Computed values

- FePCl8 in Pbcm: HSE calculated least direct gap 3.82 eV
- Pd2ZnIn4 in R-3m, rhombohedral: r²SCAN resistivity times mean free path along worst axis 11.8 ×10⁻¹⁶ Ω m²